At the vdW-DF-cx level, O4SiSn (P312) (biaxially strained by +3% in the (0001) plane, cell otherwise fixed) shows a calculated lowest direct bandgap of 2.178 eV.